compound  symmetry  functional  result
As4Cd2GeSi  I-4  r2SCAN  density 5.265 g/cm³; mean distance to the nearest neighbour 2.447 Å; lattice constant a 5.954 Å; lattice constant c 11.13 Å; mean distance from Si to its 4 nearest neighbours 2.366 Å; mean distance from Ge to its 4 nearest neighbours 2.448 Å
GeP6Pb3Sn2  P31m  r2SCAN+D3(BJ)  density 5.273 g/cm³; mean distance to the nearest neighbour 2.470 Å; lattice constant a 6.799 Å; lattice constant c 8.791 Å; mean distance from Sn to its 4 nearest neighbours 2.547 Å; mean distance from Ge to its 4 nearest neighbours 2.356 Å
Co3Mn3O4S2  C2/m  PBEsol  density 6.463 g/cm³; mean distance to the nearest neighbour 2.037 Å; lattice constant a 5.290 Å; lattice constant b 8.530 Å; lattice constant c 5.427 Å; β of the conventional cell 99.73 °
CsRb3WSeO6  P3  LDA  density 4.698 g/cm³; mean distance to the nearest neighbour 2.109 Å; lattice constant a 6.390 Å; lattice constant c 7.479 Å; mean distance from Cs to its 6 nearest neighbours 2.910 Å; mean distance from Rb to its 6 nearest neighbours 2.992 Å
YHf2B6  R-3m  PBEsol  density 9.096 g/cm³; mean distance to the nearest neighbour 2.060 Å; lattice constant a 5.502 Å; lattice constant c 10.67 Å; mean distance from Y to its 12 nearest neighbours 2.562 Å; mean distance from Hf to its 12 nearest neighbours 2.551 Å
GeSi3  P3m1  PBE  density 3.063 g/cm³; mean distance to the nearest neighbour 2.389 Å; lattice constant a 3.903 Å; lattice constant c 6.446 Å; mean distance from Si to its 4 nearest neighbours 2.394 Å; mean distance from Ge to its 4 nearest neighbours 2.415 Å
B3Ca3LiMgN6  R-3m  r2SCAN  density 2.652 g/cm³; mean distance to the nearest neighbour 1.720 Å; lattice constant a 10.02 Å; lattice constant c 5.790 Å; mean distance from Ca to its 6 nearest neighbours 2.547 Å; mean distance from Mg to its 6 nearest neighbours 2.342 Å
Mo3Ru  Fm-3m  PBE  density 10.50 g/cm³; mean distance to the nearest neighbour 2.713 Å; lattice constant a 6.266 Å; mean distance from Mo to its 8 nearest neighbours 2.713 Å; mean distance from Ru to its 8 nearest neighbours 2.713 Å
MoNbS3  P21/m  r2SCAN  density 5.455 g/cm³; mean distance to the nearest neighbour 2.421 Å; lattice constant a 6.226 Å; lattice constant b 3.279 Å; lattice constant c 8.757 Å; β of the conventional cell 103.9 °
AsBr3InY  Pmmm  PBEsol  density 4.758 g/cm³; mean distance to the nearest neighbour 2.761 Å; mean distance from Y to its 6 nearest neighbours 2.829 Å; mean distance from In to its 6 nearest neighbours 2.829 Å
H4Li3Na  Pm-3m  PBE  density 1.015 g/cm³; mean distance to the nearest neighbour 2.139 Å; lattice constant a 4.277 Å; mean distance from Na to its 6 nearest neighbours 2.139 Å; mean distance from Li to its 6 nearest neighbours 2.139 Å
Br3ClCr4Mg4P4  Imm2  PBEsol  density 3.072 g/cm³; mean distance to the nearest neighbour 2.429 Å; lattice constant a 7.543 Å; lattice constant b 8.787 Å; lattice constant c 11.49 Å; mean distance from Br to its 4 nearest neighbours 2.664 Å
As2S2Se  I41md  r2SCAN+D3(BJ)  density 3.380 g/cm³; mean distance to the nearest neighbour 2.307 Å; lattice constant a 6.285 Å; lattice constant c 14.57 Å; mean distance from Se to its 2 nearest neighbours 2.480 Å
BeZn5  R32  PBEsol  density 7.117 g/cm³; mean distance to the nearest neighbour 2.585 Å; lattice constant a 4.494 Å; lattice constant c 13.44 Å; mean distance from Be to its 12 nearest neighbours 2.642 Å; mean distance from Zn to its 12 nearest neighbours 2.646 Å
AsMn2Sb  P-6m2  PBE  density 7.060 g/cm³; mean distance to the nearest neighbour 2.599 Å; mean distance from Sb to its 6 nearest neighbours 2.691 Å; mean distance from As to its 6 nearest neighbours 2.568 Å
Pb2TeSe  P4/mmm  r2SCAN  density 7.971 g/cm³; mean distance to the nearest neighbour 3.185 Å; mean distance from Te to its 6 nearest neighbours 3.186 Å; mean distance from Se to its 6 nearest neighbours 3.186 Å
AlIn3Sb4  Cm  PBE  density 5.121 g/cm³; mean distance to the nearest neighbour 2.783 Å; lattice constant a 15.31 Å; lattice constant b 4.617 Å; lattice constant c 7.998 Å; β of the conventional cell 100.0 °
Al2AsGa2N2P  P2  PBE  density 4.239 g/cm³; mean distance to the nearest neighbour 2.101 Å; lattice constant a 5.043 Å; lattice constant b 5.026 Å; lattice constant c 5.060 Å; β of the conventional cell 90.17 °
CdSSe3Te2Zn5  Cm  LDA  density 5.602 g/cm³; mean distance to the nearest neighbour 2.428 Å; lattice constant a 20.15 Å; lattice constant b 4.055 Å; lattice constant c 7.038 Å; β of the conventional cell 96.60 °
HfMoSe8W2  P1  r2SCAN+D3(BJ)  density 8.301 g/cm³; mean distance to the nearest neighbour 2.544 Å; lattice constant a 6.673 Å; lattice constant b 6.786 Å; lattice constant c 6.799 Å; mean distance from Mo to its 6 nearest neighbours 2.551 Å
CsGaTe2  C2/c  PBE  density 4.362 g/cm³; mean distance to the nearest neighbour 3.005 Å; lattice constant a 8.549 Å; lattice constant b 13.23 Å; lattice constant c 6.785 Å; β of the conventional cell 114.7 °
B2CoFeY  I-4m2  PBEsol  density 6.401 g/cm³; mean distance to the nearest neighbour 2.159 Å; mean distance from Co to its 4 nearest neighbours 1.973 Å; mean distance from Fe to its 4 nearest neighbours 1.973 Å
Mg5Zn  P-62m  PBEsol  density 2.515 g/cm³; mean distance to the nearest neighbour 3.018 Å; lattice constant a 5.373 Å; lattice constant c 4.935 Å; mean distance from Zn to its 12 nearest neighbours 3.056 Å; mean distance from Mg to its 12 nearest neighbours 3.080 Å
Be3La2AsP3  P-6m2  PBE  density 3.838 g/cm³; mean distance to the nearest neighbour 2.340 Å; lattice constant a 7.500 Å; lattice constant c 4.199 Å; mean distance from P to its 2 nearest neighbours 2.170 Å; mean distance from As to its 2 nearest neighbours 2.129 Å
O8Sn3Ti  P3m1  PBEsol  density 2.666 g/cm³; mean distance to the nearest neighbour 1.862 Å; lattice constant a 6.167 Å; lattice constant c 10.06 Å; mean distance from Sn to its 4 nearest neighbours 1.917 Å
Cd3P8Zn  C222  PBEsol  density 4.337 g/cm³; mean distance to the nearest neighbour 2.316 Å; lattice constant a 10.54 Å; lattice constant b 10.85 Å; lattice constant c 4.357 Å; mean distance from Cd to its 4 nearest neighbours 2.598 Å
Cd3MgO4  Pm  r2SCAN  density 5.811 g/cm³; mean distance to the nearest neighbour 2.097 Å; lattice constant a 6.087 Å; lattice constant b 3.467 Å; lattice constant c 11.68 Å; β of the conventional cell 99.33 °
Bi4AsSe4Br  C2/m  PBE+D3(BJ)  density 7.635 g/cm³; mean distance to the nearest neighbour 2.889 Å; lattice constant a 18.97 Å; lattice constant b 4.146 Å; lattice constant c 7.271 Å; β of the conventional cell 96.39 °
Al4As3P  Pm  PBEsol  density 3.398 g/cm³; mean distance to the nearest neighbour 2.414 Å; lattice constant a 6.520 Å; lattice constant b 3.969 Å; lattice constant c 6.867 Å; β of the conventional cell 90.00 °
Al5As5GaP  Pmm2  PBE  density 3.655 g/cm³; mean distance to the nearest neighbour 2.450 Å; lattice constant a 4.031 Å; lattice constant b 12.09 Å; lattice constant c 5.687 Å; mean distance from As to its 4 nearest neighbours 2.478 Å
CdMgZn2Se2Te2  Cmm2  PBE  density 4.870 g/cm³; mean distance to the nearest neighbour 2.600 Å; lattice constant a 8.614 Å; lattice constant b 8.711 Å; lattice constant c 6.186 Å; mean distance from Zn to its 4 nearest neighbours 2.602 Å
Hg3ZnSe2TeS  Pm  PBEsol  density 7.373 g/cm³; mean distance to the nearest neighbour 2.548 Å; lattice constant a 7.400 Å; lattice constant b 4.275 Å; lattice constant c 7.445 Å; β of the conventional cell 109.7 °